Computed values

1. SrNiSi (space group P4/nmm): DFT-PBEsol enthalpy of formation -0.5 eV/atom
2. MnNi3S4 (space group P-43m), -2.25% biaxial strain parallel to (110), zero out-of-plane strain: DFT-r2SCAN average nearest-neighbor distance ⟨dNN⟩ 2.149 Å, d_min(Mn–first shell) 2.140 Å, longest Mn bond length in the first coordination shell 2.141 Å
3. Ti2Sn (space group P63/mmc), under an applied pressure of 8 GPa: PET-MAD-S 1.6 (machine-learned potential) (remark: without LO-TO splitting) top zone-centre optical mode 298 1/cm
4. Sb2S2Te (space group R-3m): HSE06+D3(BJ) theoretical E_gap 1.1 eV
5. Rb2SnCl4Br2 (space group I4/mmm): AM05 (remark: doubtful) orientationally averaged effective hole mass (harmonic average) 1.314 m₀
6. Pb8Si7C (space group R3m): DFT-r2SCAN DOS within ~0.4 eV of EF 0.183 states/eV per atom
7. ZrRuNiZn (space group F-43m): BEEF-vdW enthalpy of formation -0.4 eV/atom
8. BiInO3 (space group R3c): DFT-HSE06 theoretical E_gap 4.2 eV